Calculated properties

[HSE06] A-type La2O3, Hf–Sr complex (Hf_La–Sr_La), lowest-energy configuration for each charge state (remark: not checked against measurements): relaxation volume (charge 0) = 0.7 Å³, slope of the formation energy with tensile biaxial strain in the (001) plane (charge 0) = 106 meV/%, slope of the formation energy with tensile strain under uniaxial stress along [100] (charge 0, minimum over orientations) = 10 meV/%, slope of the formation energy with tensile strain under uniaxial stress along [100] (charge 0, maximum over orientations) = 33 meV/%
[r2SCAN+rVV10] initially bare InP(110), after adsorbing 16.3 Br per nm², removal of one surface atom as InBr3(g), 1.47 nm² cell (remark: not checked against measurements; a lower structure may exist; a rebuilt layer, which a real surface needn't reach; an upper bound): removal energy (at the easiest site found, with any ligands taken from the surface) = 1.29 eV
[HSE06-D3(BJ)//r2SCAN+rVV10 with a CCSD(T) cluster correction] α-quartz SiO2(0001) with 9.7 F per nm², etch step (*O)2SiF2 + HF(g) + NH3(g) → (*O)SiF3 + *OH + NH3(g) (HF breaking the Si-O back bond, with NH3 as the proton's relay), 1.44 nm² cell (remark: not checked against measurements): reaction energy (from the separated reactants to the separated products) = 0.03 eV, reaction energy (from the separated reactants to the adsorbed products, before desorption) = -0.57 eV
[ωB97M-V/SMD//B3LYP-D4 with no outer waters] [In(C6H4O2)3]³⁻ anion in water, distorted octahedral, singlet, ligand bound by 6 phenolic O; ligand, in any protonation state: catecholate: intrinsic atomic orbital charge on In = 1.44 e, mean intrinsic atomic orbital charge per catecholate ligand = -1.48 e
[r²SCAN] amorphous Ga-Zn oxide (Ga:Zn = 2:1), Zn atom (bonded to 4 O; 3.41 Å from the defect) at an O vacancy holding one H (charge +1; as H on metal; the missing O was bonded to 3 Ga; nearest metals Ga at 1.6 Å, Ga at 2.7 Å, Ga at 3.2 Å, Ga at 3.4 Å and Zn at 3.4 Å) (remark: not checked against measurements; a learned potential made the glass; without the cell's charged background, about 0.2 eV higher per unit of positive charge; with the core hole its sign may differ): initial-state Zn 1s binding-energy shift (relative to its element's mean in the defect-free film) = -0.27 eV, initial-state Zn 1s binding-energy shift (relative to the same atom without the defect) = -0.03 eV
[PBE0-D3(BJ) on r2SCAN+rVV10 geometries] vitreous As2Se3, reaction As-As + HCl → As-Cl + H-As of one molecule with one As-As bond, one 2.55 Å As–As bond picked for a low transition state, attacked As bonded to 2 Se and 1 As, leaving As bonded to 1 Se and 2 As at 85° and 101° to the bond (remark: the same calculation in r2SCAN+rVV10 missed its lab check on reaction energies; a learned potential made the glass): reaction energy (from the free gas and the empty glass, negative if favourable) = -0.05 eV
[r2SCAN+rVV10] hydroxylated alpha-Al2O3 (1-102) carrying 4.1 × 10¹⁴ terminal and 4.1 × 10¹⁴ bridging OH per cm², band of the rock of CH3 bonded to Si (mixed with the antisymmetric Si-C stretch of CH3 bonded to Si; the 3rd highest in wavenumber of 3 such; 2 modes per cell) at the reacting site after the step O-H* + SiMe3(NMe2) → O-SiMe3* + HNMe2, lateral cell size 1.2 nm² (remark: not checked against measurements; the product may have lower forms): infrared intensity (per cell, field normal to the surface) = 0.1 km/mol
[detailed balance with unit sticking on rev-vdW-DF2] SiF3I adsorbed on the Si-terminated HfSi(210) surface (b < c < a) (remark: this method missed its lab check on binding energies): log10 of the desorption rate constant in s⁻¹ (200 °C) = 9.3, log10 of the desorption rate constant in s⁻¹ (300 °C) = 10.4, log10 of the desorption rate constant in s⁻¹ (400 °C) = 11.2
[HSE06 + transition-state theory with r2SCAN prefactors] interstitial F in amorphous InGaZnO4 of low density (5.24 g/cm³), mean over sites (remark: a learned potential made the glass; not checked against measurements; a lower hop is often missed; one hop doesn't show how mobile it is): log10 of the lowest-barrier hop's rate per second (charge -1, F moves to another place, at 100 °C) = 0.4, log10 of the lowest-barrier hop's rate per second (charge -1, F moves to another place, at 250 °C) = 3.9, log10 of the lowest-barrier hop's rate per second (charge -1, F moves to another place, at 400 °C) = 5.8
[B2GP-PLYP-D3(BJ)//ωB97X-D3(BJ)] gas-phase dissociative ionization e⁻ + TePh2 → TePh⁺ + Ph + 2 e⁻ (remark: not checked against measurements): thermochemical threshold energy at 0 K = 10.67 eV
[HSE06-D3(BJ)//r2SCAN+rVV10] clean MgO(100), reaction Mg* + 2 Hdmae(g) → Mg vacancy holding 2 H + Mg(dmae)2(g) (dmae = 2-dimethylaminoethoxide) at a top Mg atom (originally bonded to 5 O), lateral cell area of 1.41 nm² (remark: r2SCAN+rVV10 missed its lab check on which materials etch): overall reaction energy per atom removed = 1.63 eV
[HISS] V_O near the a-SiO2/1L-MoS2 interface, 4.5 Å into the amorphous SiO2 from interface 1, total charge 0, reaction: Si-Si + a free H atom → Si• + H-Si, or a bridge of H (remark: one path at one site in one model; may include a change elsewhere in the stack; not checked against measurements): reverse barrier = 0.84 eV
[harmonic transition-state theory on rev-vdW-DF2] reaction Mo(PhEt)2* → Mo(PhEt)* + PhEt* on Mo(110) precovered with 0.6 PhEt per nm², 1.75 nm² cell, PhEt: ethylbenzene (remark: this method missed its lab check on clean surfaces' barriers; the path may rise further; any barrier to entering the layer is left out; only an estimate, as no saddle converged; may be too fast, as any rise to the separated fragments isn't counted): log10 of the reaction probability per collision from the gas (300 °C, if the layer doesn't block it) = 0.0
[HSE06 on r2SCAN geometries] amorphous multicomponent oxide with In, Ga and Zn cations in a mole ratio of 2:3:1, H atom (neighbours In at 1.94 Å (which has 5 O), In at 2.08 Å (4 O); nearest O at 2.59 and 2.65 Å) at an O vacancy holding one H (charge 0; as H on metal; the missing O was bonded to 3 In; nearest metals In at 2.0 Å, In at 2.1 Å, Ga at 2.4 Å, In at 2.6 Å and Ga at 3.1 Å) (remark: a learned potential made the glass; it may ionize in a larger cell; this form is never the stable one in HSE06): net s spin on the atom (in its PAW sphere) = 0.010 electrons
[LC-ωPBE-D3(BJ)/SMD//B3LYP-D4] the aqueous cleavage of the Si-Si bond of SiF-Si at a corner of a ten-atom cage cut from silicon and capped with H, as on a (111) face (a cluster model of silicon) by acid hydrolysis with H3O⁺, 3 further explicit waters, etchant at 1 mol/L, associative path (remark: this method missed its lab check; probably too high, as the hydronium must stay beside the bond): Gibbs energy of the first transition state relative to the separated reactants (Si-O forms and H transfer, 25 °C) = 125.1 kJ/mol, Gibbs energy of the first intermediate relative to the separated reactants (adduct, 25 °C) = 119.6 kJ/mol, Gibbs energy of the second intermediate relative to the separated reactants (with the bond broken and a new group on the center, 25 °C) = 183.5 kJ/mol, Gibbs energy of the product complex relative to the separated reactants (25 °C) = -19.8 kJ/mol
[r2SCAN-D4//rev-vdW-DF2] solid Co(C10H16BN4)2 (C10H16BN4 has SMILES Cc1cc(C)n([BH2-]n2nc(C)cc2C)n1), P21/c phase, molecular solid, 4 formula units in each primitive cell (remark: the same calculation in rev-vdW-DF2 missed its lab check on differences between like compounds): static sublimation energy (no vibrations) = 159.3 kJ/mol, sublimation enthalpy at 298 K (estimated as the static energy minus 2RT) = 154.4 kJ/mol, D4 dispersion part of the static sublimation energy = 104.6 kJ/mol